First-principles data

clean ruthenium (0001) surface, reaction Hf(NMe2)4 → Hf(NMe2)3* + NMe2* (Hf(NMe2)4 = tetrakis(dimethylamido)hafnium) at a full inhibitor layer of methoxytrimethylsilane (bound by SiMe3(OMe) → SiC4H11O* + ½ H2; 2.5 per nm²), 1.57 nm² cell, gas at 10 Pa / transition-state theory on r2SCAN+rVV10 (remark: not checked against measurements; from a constrained structure, not a true saddle; the inhibitors move aside, over an unknown barrier; the product can fall back, so it assumes a further step that takes 1 s; with estimated vibrations) / log10 of the net turnover frequency in s⁻¹ at 150 °C, neglecting competing reactions: -17.5 / log10 of the net turnover frequency in s⁻¹ at 250 °C, neglecting competing reactions: -18.0 / log10 of the net turnover frequency in s⁻¹ at 350 °C, neglecting competing reactions: -18.3
amorphous SiO$_2$ with 4.1×10¹⁴ OH/cm², reaction O-[C3H9Si]* + CoCp2 → O-Co(C5H5)* + [C3H9Si]C5H5 (CoCp2 = bis(cyclopentadienyl)cobalt) at a full inhibitor layer of (dimethylamino)trimethylsilane (bound by SiMe3(NMe2) + H* → SiC3H9* + C2H7N; 2.8 per nm²), 1.45 nm² cell, gas at 10 Pa / transition-state theory on r2SCAN+rVV10 (remark: not checked against measurements; from a constrained structure, not a true saddle; one patch of a glass that a learned potential made; the final products' energy is unknown; the slab has a lower form; with estimated vibrations) / log10 of the net turnover frequency in s⁻¹ at 150 °C, neglecting competing reactions: -37.4 / log10 of the net turnover frequency in s⁻¹ at 250 °C, neglecting competing reactions: -30.5 / log10 of the net turnover frequency in s⁻¹ at 350 °C, neglecting competing reactions: -25.7
amorphous Si3N4 with 4.3 NH2 and 4.3 NH per nm², reaction N-H* + Hf(NMe2)4 → N-Hf(NMe2)3* + HNMe2 (Hf(NMe2)4 = tetrakis(dimethylamido)hafnium) at a full inhibitor layer of butyltrihydroxysilane (bound by Si(nBu)(OH)3 + NH2* → SiC4H11O3* + NH3; 3.4 per nm²), less one molecule per cell,, 1.16 nm² cell, gas at 10 Pa / transition-state theory on optB88-vdW//r2SCAN+rVV10 (remark: not checked against measurements; an unconfirmed saddle; its edge-sharing tetrahedra may be unusually reactive; one patch of a glass that a learned potential made; the reference layer relaxed to a lower form; the separated products may be too high; the slab has a lower form; with estimated vibrations) / log10 of the net turnover frequency in s⁻¹ at 150 °C, neglecting competing reactions: -10.5 / log10 of the net turnover frequency in s⁻¹ at 250 °C, neglecting competing reactions: -7.2 / log10 of the net turnover frequency in s⁻¹ at 350 °C, neglecting competing reactions: -6.9
amorphous Al$_2$O$_3$ with 7.2×10¹⁴ OH/cm², reaction [C6H6N]* + Mo(CO)6 → [C6H6N]Mo(CO)5* + CO at a full inhibitor layer of aniline (bound by aniline + OH* → C6H6N* + H2O; 4.5 per nm²), 1.11 nm² cell, gas at 10 Pa / transition-state theory on ωB97M-V//r2SCAN+rVV10 (remark: not checked against measurements; from a constrained structure, not a true saddle; one patch of a glass that a learned potential made; the final products' energy is unknown; the slab has a lower form; with estimated vibrations) / log10 of the net turnover frequency in s⁻¹ at 150 °C, neglecting competing reactions: -70.6 / log10 of the net turnover frequency in s⁻¹ at 250 °C, neglecting competing reactions: -57.2 / log10 of the net turnover frequency in s⁻¹ at 350 °C, neglecting competing reactions: -48.0
clean tungsten (110) surface, reaction MoOF4 → MoF4* + O* at a full inhibitor layer of aniline (bound by aniline → C6H6N* + ½ H2; 2.0 per nm²), 1.48 nm² cell, gas at 10 Pa / transition-state theory on r2SCAN+rVV10 (remark: not checked against measurements; with estimated vibrations) / log10 of the net turnover frequency in s⁻¹ at 250 °C, neglecting competing reactions: 4.2 / log10 of the net turnover frequency in s⁻¹ at 400 °C, neglecting competing reactions: 4.1 / log10 of the net turnover frequency in s⁻¹ at 550 °C, neglecting competing reactions: 4.0
hydroxylated m-ZrO$_2$(-111) with 4.5 bridging OH/nm², reaction O-H* + Zr(NMe2)4 → O-Zr(NMe2)3* + HNMe2 (Zr(NMe2)4 = tetrakis(dimethylamido)zirconium), 1.33 nm² cell, gas at 10 Pa / transition-state theory on r2SCAN+rVV10 (remark: this method missed its lab check on sticking probabilities; a lower path may exist; includes a rearrangement of the surface) / log10 of the net turnover frequency in s⁻¹ at 150 °C, neglecting competing reactions: 4.2 / log10 of the net turnover frequency in s⁻¹ at 250 °C, neglecting competing reactions: 4.1 / log10 of the net turnover frequency in s⁻¹ at 350 °C, neglecting competing reactions: 4.1 / log10 of the net turnover frequency in s⁻¹ at 450 °C, neglecting competing reactions: 4.1
amorphous HfO$_2$ with 6.7×10¹⁴ OH/cm², reaction O-H* + SiMe3(NEt2) → O-SiMe3* + HNEt2 (SiMe3(NEt2) = (diethylamino)trimethylsilane), 1.19 nm² cell, gas at 10 Pa / transition-state theory on optB88-vdW//r2SCAN+rVV10 (remark: r2SCAN+rVV10 missed its lab check on sticking probabilities; one patch of a glass that a learned potential made; the saddle covers only part of the step) / log10 of the net turnover frequency in s⁻¹ at 150 °C, neglecting competing reactions: -0.9 / log10 of the net turnover frequency in s⁻¹ at 250 °C, neglecting competing reactions: -1.6 / log10 of the net turnover frequency in s⁻¹ at 350 °C, neglecting competing reactions: -2.0 / log10 of the net turnover frequency in s⁻¹ at 450 °C, neglecting competing reactions: -2.2
bare TiN(100) surface, reaction [C5H4N]* + Ru(PhEt)(Et-chd) → [C5H4N]Ru(PhEt)* + Et-chd (Ru(PhEt)(Et-chd) = (1-ethyl-1,4-cyclohexadiene)(ethylbenzene)ruthenium) at a full inhibitor layer of pyridine (bound by pyridine → C5H4N* + ½ H2; 4.5 per nm²), less one molecule per cell,, 1.78 nm² cell, gas at 10 Pa / transition-state theory on r2SCAN+rVV10 (remark: not checked against measurements; from a constrained structure, not a true saddle; its electronic state is in doubt; the final products' energy is unknown; with estimated vibrations) / log10 of the net turnover frequency in s⁻¹ at 150 °C, neglecting competing reactions: -57.0 / log10 of the net turnover frequency in s⁻¹ at 250 °C, neglecting competing reactions: -46.4 / log10 of the net turnover frequency in s⁻¹ at 350 °C, neglecting competing reactions: -39.2